Calculations on K2AgGaCl6 (Fm-3m) (-1.5% biaxial strain in the (111) plane) with PBEsol yield a mean atomic volume of 25 Å3/atom.
Calculations on TiSi2 (Fm-3m) with LDA yield a DOS near EF (about ±0.2 eV) of 1.053 states/eV per atom and a Fermi-surface average of vF of 3.537 10⁵ m/s.
With PBE, we obtain for Hf1 Pt1 Si1 (F4̄3m, no. 216) (at p = 16 GPa) a lattice parameter a of 5.935 Å, a density of 12.77 g cm⁻³, an average nearest-neighbor distance ⟨dNN⟩ of 2.570 Å and an average Pt-site bond length (8 nearest neighbors) of 2.570 Å.
With r2SCAN, we obtain for C1 In1 Sc1 Zr1 (P6̄m2, no. 187) a density of 5.908 g cm⁻³, an average nearest-neighbor distance ⟨dNN⟩ of 2.519 Å, a lattice parameter a of 3.362 Å, a unit-cell parameter c of 15.11 Å and an average Sc-site bond length (3 nearest neighbors) of 2.337 Å.